crystal  space group  system  functional  calculated band gap [eV]
K₂NaF₃  I4/mmm  -  LDA  6.05
YScS3  C2/m  -  HSE06+D3(BJ)  2.35
η-Sn₄Au  Ccce  biaxial ε_∥ = -0.8%, (010) plane  r²SCAN-L  0.00
AlIn₂Sb₃  Imm2  -  HSE  0.91
Zn₂Ag₄Si₂Se₃S₅  P1  -  mTASK  3.09
In₃AuP₂Se₂  P4̄m2  in the AgIn₃P₂Se₂ lattice  HSE  0.24
SnAg₂MgS₄  P4̄2m  -3% (001) biaxial strain, out-of-plane dimension fixed  HSE  1.74
FeCa₄  Pm3̄m  in the Ca₄Pt lattice  HSE  0.00
K₂Sb₂STe₂Se  P1  -  HSE  1.65
Ga₅P₄Sb  I4̄  -  HSE  2.02
Rh2In2Sn  P-3m1  +1.5% biaxial strain in the (0001) plane  HSE  0.00
Ga₆PAs₃Sb₂  P4̄m2  in the In₆PAs₃Sb₂ lattice  HSE  0.00